DFT results

Sc2MgSe4 spinel, gap: G0W0, wavelength: 480, thickness: 500; r2SCAN+rVV10 with independent particles and G0W0's gap, at 480 nm; refractive index at 480 nm, if that lies below the direct gap 2.69; birefringence at 480 nm, if that lies below the direct gap 0.000